| Crystal | Symmetry | Case | measured | Method | Remark | Result |
|---|---|---|---|---|---|---|
| AlLaCu | P4/nmm | - | - | DFT-HSE06 | - | elastic modulus C33 33.84 GPa; elastic modulus C44 16.60 GPa; Poisson's ratio (Hill) 0.252 |
| Cd2GaAl2 | P2/m | - | - | DFT-PBEsol | - | atomic volume 19 Å^3/atom |
| KTlCu2Cl4 | I222 | - | - | MACE-MPA-0 (machine-learned potential) | - | formation energy -1.1 eV per atom |
| Zn2PbO4 | Fd-3m | - | - | DFT-HSE06 | - | formation energy -1.1 eV per atom |
| Be2Zn3S4Se | I-4m2 | - | - | DFT-PBEsol | - | effective mass of electrons 0.32 m0 |
| WTaMo4 | Cmmm | - | - | DFT-PBEsol | - | wavenumber of the lowest-lying optical phonon at the Brillouin zone centre (negative if imaginary) 148.2 cm⁻¹; electron-phonon coupling parameter 0.277; electronic mean free path ℓ at 300 K 16.19 nm |
| ordered In1.5Al0.5Se3 | R3 | +1.5% biaxial strain parallel to (0001) | - | DFT-r2SCAN | - | lattice parameter along the a axis 6.902 Å; lattice constant c 18.08 Å; volumetric mass density 5.646 g/cm3; average nearest-neighbor distance ⟨d_NN⟩ 2.634 Å; minimum first-shell coordination distance d_min of Al 2.578 Å; d_max from Al to its first coordination shell 2.633 Å |
| Be2SrAs2 | P-3m1 | - | - | DFT-r2SCAN | - | wavenumber of the lowest-lying optical phonon at the Brillouin zone centre (negative if imaginary) 83.66 cm⁻¹ |
| wurtzite ZnTe | P6_3mc | +2.4% biaxial strain parallel to (10-10) | ZnTe (F-43m): refractive index = 3.1 (300 K, near the band gap, on its long-wavelength side); unstrained ZnTe (sphalerite, F-43m): electronic permittivity = 7.28 | DFT-r2SCAN | - | wavenumber of the lowest-lying optical phonon at the Brillouin zone centre (negative if imaginary) 44.58 cm⁻¹; mean electronic dielectric constant ε_∞ 7.727; isotropically averaged refractive index n(λ → ∞) 2.780 |
| ordered PbS0.6Te0.4 | C2/m | - | - | SevenNet-l3i5 (machine-learned potential) | - | atomic volume 30 Å^3/atom |
| Al5N3P2 | R3m | - | - | TM | - | DOS within ~0.2 eV of E_F 0.083 states/eV per atom |
| CsO3Cl | R3m | - | - | DFT-PBEsol | - | G_VRH 8.65 GPa; Young's modulus (Voigt–Reuss–Hill average) 22.01 GPa; elastic modulus C11 34.35 GPa; elastic modulus C12 12.63 GPa; elastic modulus C13 10.41 GPa |
| NbSi | Cmcm | - | - | DFT (LDA) | - | DOS within ~0.2 eV of E_F 0.547 states/eV per atom; average Fermi velocity 5.123 10⁵ m/s |
| In2ZrCl6 | P-3m1 | - | - | r2SCAN+rVV10 | - | atomic volume 27 Å^3/atom |
| FeCoAl2 | Fm-3m | - | - | DFT-r2SCAN | without LO-TO splitting | highest phonon wavenumber at q = 0 (without LO–TO splitting) 378 cm⁻¹ |
| Cd5SeTe4 | R3m | - | - | DFT-r2SCAN | doubtful: two programs disagree under PBEsol | lattice constant c 56.03 Å |
| Pb3O4 | P2_1/c | - | - | r2SCAN+rVV10 | - | highest zone-center phonon frequency of the computed cell 617.2 cm⁻¹ |
| Nb10SnPb | C2/m | - | - | DFT-r2SCAN | - | DOS within ~0.4 eV of E_F 0.781 states/eV per atom; highest zone-center phonon frequency of the computed cell 241.2 cm⁻¹; energy of mixing ΔE_mix (reference states: Nb5Sn and Nb5Pb, both in space group Cmmm) 0.574 meV per atom |
| ScAuPtZn | F-43m | - | - | DFT-PBEsol | - | atomic volume 16 Å^3/atom |
| CaIr2O6 | P-31m | - | - | MACE-MPA-0 (machine-learned potential) | - | G_VRH 31.22 GPa; Young's modulus (Voigt–Reuss–Hill average) 83.91 GPa; elastic modulus C11 167.2 GPa; elastic modulus C12 97.87 GPa; elastic modulus C13 59.77 GPa; elastic modulus C33 94.28 GPa |
| NbCr2C2 | R-3m | +1.5% uniaxial strain along [1-100] | - | DFT-PBEsol | - | atomic volume 10 Å^3/atom |
| ordered Mg0.5Cd0.5Te | P-4m2 | +1.5% biaxial strain parallel to (001) | - | DFT (LDA) | - | atomic volume 33 Å^3/atom |
| ScCo3B | Pm-3m | - | - | HISS | doubtful | wavenumber of the lowest-lying optical phonon at the Brillouin zone centre (negative if imaginary) 114.2 cm⁻¹ |
| KCaClBr2 | Cmcm | - | - | DFT-r2SCAN | - | effective mass of electrons 0.77 m0 |
| ZrTi2CdIn2 | I4/mmm | - | - | DFT-PBEsol | - | compression modulus 106 GPa |
| ordered Mg0.4Hg0.2Zn0.4Te | R3m | - | - | DFT-r2SCAN | without LO-TO splitting | highest phonon wavenumber at q = 0 (without LO–TO splitting) 284 cm⁻¹ |
| ZrCo2P2 | P-3m1 | - | - | r2SCAN+rVV10 | - | atomic volume 14 Å^3/atom |
| ordered Hg0.5Zn0.5S0.75Te0.25 | P3m1 | - | - | MACE-MPA-0 (machine-learned potential) | - | formation energy -0.4 eV per atom |
| RbAu3Si | R3m | - | - | rSCAN | doubtful: the gap is so narrow that the bands may be inverted | harmonic mean of the directional hole effective masses 0.242 m0 |
| Ca2AsPS6 | R3 | - | - | HSE06+D3 | - | wavenumber of the lowest-lying optical phonon at the Brillouin zone centre (negative if imaginary) 37.10 cm⁻¹ |
| AuCuIn4 | I422 | - | - | PET-OMat-S (machine-learned potential) | - | elastic modulus C44 1.20 GPa; Poisson's ratio (Hill) 0.465 |
| Hf2ZnNi3Al2 | P-4m2 | - | - | PET-OMat-S (machine-learned potential) | - | atomic volume 14 Å^3/atom |